Calculated properties

We ran r2SCAN on Sc on Hf's site near the interface of monoclinic HfO2(001) on amorphous SiO2 (1.1 Å into the monoclinic HfO2 from interface 2, at a site bonded to 7 O) (remark: one site in one model; shallow levels aren't counted) and found that its q_stable at EF = E_VBM of monoclinic HfO₂ is 1 e and its thermodynamically stable charge q with EF at EC of monoclinic HfO₂ is -1 e.
When a vacuum-separated HfO₂ (201) slab containing 8 cation planes and constructed from the antipolar orthorhombic structure (space group Pbca) (Miller indices referred to a 10.0 × 5.2 × 5.0 Å cell, 6 H₂O adsorbed per 74 Å² surface cell on each side) is calculated with r2SCAN+rVV10 (remark: not checked against measurements), the mean bond distance from surface O to its 3 nearest-neighbor cations is 2.09 Å, the ⟨q_Bader⟩ of surface O_3c is -1.30 e, the mean metal–ligand bond length of surface OH species attached to 1 metal centre is 2.06 Å, the mean Bader charge of surface μ_1-OH is -0.69 e, the mean d(M–OH) for surface OH bonded to 2 cations is 2.17 Å and the average Bader charge on surface OH groups coordinated to 2 metal atoms is -0.69 e.
When F on O's site next to Hf on Si's site in α-quartz SiO2 in P3221 (net spin 0 μB at charge +1 and 1 μB at charge 0, in a metastable form at charge 0) is calculated with HISS (remark: it has rearranged away from the named sites; one charge is never the lowest (negative U); this method missed its lab check), the (+/0) defect level above the top of the valence band is 7.01 eV and the (+/0) defect level below the bottom of the conduction band is 1.97 eV.
We ran r2SCAN ΔSCF on the Ni-In pair (Niᵢ–In(Si)) in diamond cubic silicon (charge -1, atom: In with 4 Si at 2.53 Å and 1 Ni at 3.07 Å, part of the defect) (remark: such values missed their lab check, which had only other elements; one k-point can split like atoms by about 0.3 eV) and found that its ΔEB(In 3d) relative to In_Si (q = -1) is 0.07 eV, its initial-state contribution to the In 3d core-level shift relative to substitutional In on the Si site in charge state -1 is 0.09 eV and its final-state relaxation contribution to the In 3d BE shift (reference: In on the Si sublattice at charge -1) is -0.02 eV.
When the H-Zn pair (Hᵢ–Zn(Ga)) in 3C-gallium phosphide (most stable geometry for each charge state) is calculated with DD-r2SCAN (remark: the pair may not be bound; not checked against measurements), the (0/2-) defect level above the top of the valence band is 1.98 eV, the linear pressure coefficient of ε(0/-2) − E_VBM is -18 meV/GPa and the ∂(E_CBM − ε(0/-2))/∂P is 0 meV/GPa.
When the reaction Al(CH3CH(CH2)CH3)* + H* → Al* + CH3CH(CH3)CH3* on Al/Cu-terminated θ-CuAl2(101) is calculated with RPBE//rev-vdW-DF2, the E_act vs. separately adsorbed reactants is 1.65 eV.
When Cl loss from Al(CH₃)₂Cl* to give Al(CH₃)₂* and Cl* on the Al-terminated (100) facet of RuAl already carrying 13.0 F adatoms per nm² (surface cell area 1.07 nm²) is calculated with RPBE//rev-vdW-DF2 (remark: the layer rearranges into a higher form than its reference, and a lower one may exist; it binds differently on the clean surface), the change in transition-state energy from the clean surface, with both energies relative to the gas is 0.61 eV.
When an O atom (bonded to 2 In and 2 Ga; 3.28 Å from the defect) at an O vacancy (charge 0; the missing O was bonded to 1 In and 2 Zn; nearest metals Zn at 1.8 Å, In at 1.8 Å, Zn at 1.8 Å, In at 3.4 Å and In at 3.4 Å) in amorphous In-Ga-Zn oxide (In:Ga:Zn = 1:3:2) is calculated with LAK on r2SCAN geometries (remark: such values missed their lab check; a learned potential made the glass), the C_Q (e²qQ/h) of ¹⁷O is -3.11 MHz.
We ran r2SCAN+rVV10 on one N2 molecule in amorphous phase of HfAl₂O₅ (most stable location in one simulation box, center-to-nearest-atom distance in undisturbed glass: 2.13 Å, shortest contact: N···Al 2.20 Å) (remark: not checked against measurements; a learned potential made the glass; bonds of the glass change; for the intact gas, which may also react with the glass) and found that its insertion energy (from the gas phase, negative when bound) is 1.77 eV and its E_sol(with ZPE) − E_sol(without ZPE) is 0.09 eV.
We ran r2SCAN+rVV10 on the band of the bend of OH bonded to Al (mixed with the Al-O stretch of OH bonded to Al; 3 modes per cell) at the reacting site before the step O-H* + Hf(NMe2)4 → O-Hf(NMe2)3* + HNMe2 on AlN(101̄0) fully covered with Al–OH and N–H groups (one adsorbate per top-layer Al or N) (cell area 0.9 nm²) and found that its lower end of the band's harmonic frequency range is 799 1/cm and its highest harmonic frequency in the band is 839 1/cm.
When the etch step Cl2(g) → Cl (held as an anion, near the surface but with no covalent bond to it) + Cl (on the site's own Ge and its neighbour Si), with the surface's Ge-Si (the named bond) parted (the first reaction of Cl2 near the Ge-Si dimer bond of (*Si)2(*SiCl)GeCl) on Si₀.₅Ge₀.₅(100)-(2×1) with its dimer atoms each bearing one Cl (near the site: one Si atom starts bonded to Cl at 2.04, Ge at 2.38, Ge at 2.39, Ge at 2.46 Å, 1.22 nm² cell) is calculated with r2SCAN+rVV10 (remark: one random arrangement of the alloy), the ZPE correction to the activation energy from the adsorbed state is -0.01 eV, the difference in zero-point vibrational energy between the transition state and the separated reactants is 0.00 eV, the zero-point energy contribution to the adsorption energy prior to reaction is 0.01 eV and the ZPVE correction to ΔE_rxn (product relative to separated reactants) is 0.03 eV.
We ran r2SCAN on r2SCAN+rVV10 geometries on a surface O atom (bonded to 2 Al, and to Zn of the adsorbate; 0.1 Å above the adsorbate-free surface's top heavy atom; one of 2 alike) beside reacted ZnEt2 (split into C2H5Zn (on O) and C2H5 (on Al)) on Al₂O₃ (amorphous, bare surface) (coverage 0.90 × 10¹⁴ cm⁻²) (remark: one small patch, and a learned potential made the glass; other products may be lower) and found that its Bader effective charge of oxygen in the ground state is -1.55 e, its Bader charge of O with the core hole (hole charge included) is -0.90 e and its spread of the O 1s initial-state shifts across like atoms (highest minus lowest) is 0.14 eV.